compound  symmetry  system  functional  remark  vacuum work function [eV]
WPt₂ intermetallic  Cmcm  (001) face, slab thickness = 6.8 Å  DFT (PBEsol)  -  5.38
ordered ScTa₀.₅Nb₀.₅Ge  P4̄m2  (001) face, slab thickness = 7.4 Å  HSEsol  -  2.44
scandium palladium phosphide ScPdP  P6̄2m  (101̄0) face, slab thickness = 11.3 Å  HSE06 hybrid DFT  -  2.71
zirconium nickel silicide Zr₃Ni₄Si₂  P6̄2m  (101̄0) face, slab thickness = 16.3 Å  HSE06 hybrid DFT  -  3.80
Ti₂Ag intermetallic  I4/mmm  (100) face, slab thickness = 7.3 Å  HSEsol  -  3.42
Ta₂Pd intermetallic  Fmmm  (100) face, slab thickness = 12.7 Å  r²SCAN+SOC  -  3.96
Pt2Zn4AlSi  -  (11-20) film, about 10 Å thick (on the ordered crystal's own axes), with Ni for the outermost Pt  r2SCAN meta-GGA  -  4.73
Ta2Mo  I4/mmm  (110) surface, 9.1 Å film  DFT-LDA  -  4.46
yttrium scandium zirconium nitride Y₂ScZr₃N₆  C2/m  (010) face, slab thickness = 9.8 Å  r2SCAN meta-GGA  -  2.69
iridium germanide IrGe₄  Ccce  (001) face, slab thickness = 11.4 Å  optB88-vdW  -  4.52
hafnium tin sulfide HfSn₂S₆  -  Sn-site Ga (Ga_Sn) in a sheet, 1 in every 8 substituted  TM  -  6.91
Ta₅Pt intermetallic  Cmmm  (010) face, slab thickness = 6.7 Å  DFT (PBEsol)  -  4.75
titanium rhodium nitride Ti₂RhN  R3̄m  (112̄0) face, slab thickness = 7.3 Å  HSE06 hybrid DFT  -  3.45
indium aluminum carbide InAl₂C  P6₃/mmc  (101̄0) face, slab thickness = 8.1 Å  HISS  doubtful: the k-mesh, or the interpolation on it, may be too coarse  3.80
TaPtCuZn intermetallic  F4̄3m  (110) face, slab thickness = 13.0 Å  HSE06 hybrid DFT  -  4.51
SrCu2AsSb  P4/nmm  (100) surface, 4.4 Å film  r2SCAN meta-GGA  -  3.95
YPd₂Au₈ intermetallic  C2/m  (100) face, slab thickness = 21.6 Å  DFT (PBEsol)  -  4.88
D019 Co₃Pt  -  (0001) face, slab thickness = 4.1 Å  HSE06 hybrid DFT  -  4.58
Sr3In4Al2  C2/m  (010) surface, 4.9 Å film  r²SCAN+D3(BJ)-ATM  -  2.82
zirconium tantalum sulfide Zr₃TaS₈  R3̄m  atomically thin sheet, 1L nanosheet  rVV10  -  5.41
FeCo₆Ni₂ intermetallic  Immm  (001) face, slab thickness = 10.5 Å  r2SCAN meta-GGA  -  4.49
HfZrCSi  P4/mmm  (110) face, slab thickness = 12.5 Å  HSE06 hybrid DFT  doubtful  4.70
SrCa₂Au intermetallic  P4mm  (110) face, slab thickness = 8.0 Å  HSE06 hybrid DFT  -  2.70
RuPtNi₂Al₂ intermetallic  -  (110)-cut slab, ~8 Å thick, outermost Al replaced by Ag  DFT (PBEsol)  -  5.03